Calculated properties

monoclinic ZrO₂, Os-for-Zr substitution (Os_Zr), charge +3, spin 1/2, about C1 symmetry, nucleus: Zr with 7 O at 2.04 to 2.30 Å, 3.48 Å from the atom with the most spin | r2SCAN on HSE06 geometries (remark: not checked against measurements) | ⁹¹Zr quadrupole coupling constant CQ: -35.7 MHz